BaCaOsO6 (P3, No. 143) by sX-LDA (remark: doubtful: it includes the strain energy of another functional's geometry) → energy of mixing from Ca2OsO6 and Ba2OsO6 in the P-3 structure 31.89 meV/atom